Computed values

formula & space group & system & functional & remark & result & experiment \\
\hline
C$_{16}$H$_{8}$Br$_{2}$N$_{2}$O$_{2}$ & P2$_{1}$/c, #14 & - & r2SCAN+rVV10 & - & energy of formation -0.14 eV/atom & - \\
C$_{4}$H$_{8}$N$_{10}$O$_{8}$ & P-1, #2 & - & HSE06+D3(BJ) & - & theoretical band gap 3.73 eV & - \\
As$_{2}$Ba$_{3}$Be$_{3}$H$_{3}$P & R3, #146 & under biaxial strain of +2.4% in the (10-10) plane, other dimensions fixed & DFT (PBEsol) & - & mean in-plane stress, positive in tension 3.131 GPa & - \\
LiO$_{6}$ScTi$_{2}$ & R3, #146 & - & SevenNet-l3i5 (machine-learned potential) & - & elastic constant C44 34.93 GPa; Poisson's ratio (Hill average) 0.336; longitudinal speed of sound in a polycrystal 7.086 km/s; transverse speed of sound in a polycrystal 3.520 km/s; elastic Debye temperature 532.6 K & - \\
AgIn$_{2}$NiPd$_{2}$ & P3m1, #156 & - & DFT (PBEsol) & - & density of states within about 0.2 eV of the Fermi level 0.444 states/eV per atom & - \\
AgAlPbTe$_{4}$ & I-4, #82 & - & DFT (PBEsol) & - & theoretical band gap 0.00 eV & - \\
InSe & C2/m, #12 & under biaxial strain of -1.5% in the (100) plane, other dimensions fixed & r2SCAN+D3(BJ) & doubtful: it relaxed to a cell whose proportions differ from the given one's by over 8% & hole mass (harmonic mean over directions) 0.298 m_e; energy relative to the unstrained cell 3.111 meV/atom; mean in-plane stress, positive in tension -1.276 GPa & unstrained InSe (hexagonal): hole mass = 0.5 m_e (in the basal plane) \\
AgFePt$_{6}$ & I4/mmm, #139 & - & PBEsol+DMFT & - & theoretical band gap 0.00 eV & - \\
Ge$_{7}$Si$_{4}$Sn$_{3}$ & R3m, #160 & ordering with R3m symmetry, 14% of pairs unlike & AM05 & - & energy of formation 0.08 eV/atom & - \\
Ba2ZrGeO6 & P4/mmm & - & DFT (PBEsol) & - & volume 13.2 Å³/atom & - \\
ThMn12-type Fe$_{12}$La & - & - & r2SCAN meta-GGA & - & density of states within about 0.4 eV of the Fermi level 0.742 states/eV per atom; spin polarisation near the Fermi level -57.09 %; largest spin moment on one atom 2.897 μB & - \\
Li6AsSb & P-6m2 & - & DFT (PBEsol) & - & mean electron mass 0.28 m_e & - \\